First-principles data

At the LDA level, CdNb2O6 (cadmium metaniobate) [C2/m] (biaxially strained by -2.4% in the (001) plane) shows a V/N of 12.5 Å³ per atom.